DFT results

Formula  Symmetry  System  Method  Remark  Result
β′-arsenic tritelluride  P21/m  electron carriers  r²SCAN + SOC  The undoped crystal's own electrons and holes change the coefficient by 10 μV/K or more up to 10¹⁹ per cm³ at 600 K and up to 10²⁰ at 900 K, and the second set's often at heavier doping and lower temperature too. Those values hang on the gap, and on giving electrons and holes the same relaxation time. r2SCAN usually makes a gap too narrow. In the DFT code and without spin-orbit coupling, HSE06 gives these bands a gap of 0.62 eV  (S²σ/τ)_max at room temperature subject to abs(S) ≥ 100 μV/K 10 ×10¹⁰ W/(m K² s)
InSbO4  Cmmm  -  r²SCAN  -  rms vibrational amplitude of indium along a single axis at T = 0 K 0.032 Å; rms vibrational amplitude of antimony along a single axis at T = 0 K 0.029 Å; rms vibrational amplitude of oxygen along a single axis at T = 0 K 0.055 Å
RuAsP  Pmn21  -  r²SCAN  -  theoretical min. direct gap 1.04 eV
YSb5O12  R-3m  300 K  r²SCAN  -  phonon thermal conductivity along the a axis 1.4 W m⁻¹ K⁻¹; κ_lat (b axis) 1.4 W m⁻¹ K⁻¹; lattice thermal conductivity κl in the c direction 0.99 W m⁻¹ K⁻¹